Calculated properties

## carbon dioxide (Fm-3m)
RPA@r²SCAN results
ΔE relative to P42/mnm: 3791 meV per atom